elementary step H2* + F* → HF* + H* on HfN(100) with mixed Hf/N termination; r2SCAN+rVV10//rev-vdW-DF2 (remark: the same calculation in rev-vdW-DF2 missed its lab check; freeing the products takes more than this barrier; only an estimate, as no saddle converged; a reactant or product has no intact minimum); activation energy relative to the separately adsorbed reactants: 1.62 eV
reaction ZrCp2Cl* + Al(CH3)3Cl* → Zr(CH3)Cp2Cl* + Al(CH3)2Cl* on Al-terminated D023-ZrAl3(110); RPBE//rev-vdW-DF2 (remark: a lower minimum lies just before the saddle; only an estimate, as no saddle converged); activation energy relative to the separately adsorbed reactants: 1.09 eV
reaction Ir(EtCp)(cod)* + O* → Ir(EtCp)* + cyclo[CH(O)CH2CH2CHCHCH2CH2CH]* on Ir(100), cod: 1,5-cyclooctadiene; r2SCAN+rVV10//rev-vdW-DF2 (remark: the same calculation in rev-vdW-DF2 missed its lab check; the path may rise further; only an estimate, as no saddle converged); activation energy relative to the separately adsorbed reactants: 0.73 eV
reaction Ta((CH3)3CN)(N(CH3)2)2(NH)* + H* → Ta((CH3)3CN)(N(CH3)2)(NH)* + HN(CH3)2* on N-terminated ε-TaN(10-11); optB88-vdW//rev-vdW-DF2 (remark: the same calculation in rev-vdW-DF2 missed its lab check); activation energy relative to the separately adsorbed reactants: 2.10 eV
Al(CH3CH(CH2)CH3)3(ads) + CuCl(ads) → Al(CH3CH(CH2)CH3)3Cl(ads) + Cu(ads) on θ-CuAl2(101) with mixed Al/Cu termination; r2SCAN+rVV10//rev-vdW-DF2 (remark: the same calculation in rev-vdW-DF2 missed its lab check; only an estimate, as no saddle converged); activation energy relative to the separately adsorbed reactants: 0.49 eV
ALD surface step Rh(CH2CHCH2)(CO)2* + O* → Rh(CO)2* + CH2CHCH2O* on Rh(111) with 7.9 nm⁻² of preadsorbed O, in-plane cell area 1.01 nm²; r2SCAN+rVV10//rev-vdW-DF2 (remark: the same calculation in rev-vdW-DF2 missed its lab check on clean surfaces' barriers; the layer rearranges into a higher form than its reference, and a lower one may exist; the barrier may be too high, as the path starts above the reactants' lowest state; the search may have missed a lower arrangement of the layer; the barrier may be too low, as DFT didn't follow the whole path; DFT didn't follow the whole path; the slab's lower magnetic state isn't used); activation energy relative to the separately adsorbed reactants: 2.66 eV
Ni(tmeda)Cl2* + Al(CH3)2Cl* → Ni(tmeda)Cl* + Al(CH3)2Cl2* on the Al-terminated NiAl(100) surface, tmeda: tetramethylethylenediamine; optB88-vdW//rev-vdW-DF2 (remark: the same calculation in rev-vdW-DF2 missed its lab check; the barrier may be far too high, as the path may not begin at the reactant's lowest pose); activation energy relative to the separately adsorbed reactants: 1.44 eV
the reaction Sc(Me-amd)3* + H* → Sc(Me-amd)2* + HMe-amd* on Al/Sc-terminated Al3Sc(111) precovered with 6.9 H per nm², 2.03 nm² cell, HMe-amd: N,N'-dimethylacetamidine, Me-amd: N,N'-dimethylacetamidinate; optB88-vdW//rev-vdW-DF2 (remark: the same calculation in rev-vdW-DF2 missed its lab check on clean surfaces' barriers; the search may have missed a lower arrangement of the layer; the barrier may be too low, as DFT didn't follow the whole path; a lower path may have been missed; only an estimate, as no saddle converged); activation energy relative to the separately adsorbed reactants: 1.34 eV